At the derived from AMSET without the carriers' screening of phonons (r2SCAN's bands fitted to HSE06's, with spin-orbit coupling), and from the phonons' Boltzmann equation (r2SCAN+U) level, Ca₂Ni₃O₈ [#12] shows a ZT_max (p-type, T = 600 K, κph scaled from 300 K) of 0.0211.
At the derived from AMSET without the carriers' screening of phonons (r2SCAN's bands fitted to HSE06's, with spin-orbit coupling), and from the phonons' Boltzmann equation (r2SCAN) level, KCuZrS₃ [#63] shows a ZT_max (p-type, T = 600 K, κph scaled from 300 K) of 0.158.
At the derived from AMSET without the carriers' screening of phonons (r2SCAN's bands fitted to HSE06's, with spin-orbit coupling), and from the phonons' Boltzmann equation (r2SCAN+rVV10) level, Cd₄Te₂SeS [#121] shows a ZT_max (p-type, T = 600 K, κph scaled from 300 K) of 0.256.
According to derived from AMSET without the carriers' screening of phonons (r2SCAN's bands fitted to HSE06's, with spin-orbit coupling), and from the phonons' Boltzmann equation (r2SCAN), CuPt-ordered GaAlAs2 [R3m] has a ZT_max (p-type, T = 600 K, κph scaled from 300 K) of 0.085.